| Formula | Space group | System | Method | Work function Φ [eV] |
|---|---|---|---|---|
| Ti3NbC2N2 | R3m | (11-20) slab, 6.1 Å film | HSE06 | 3.53 |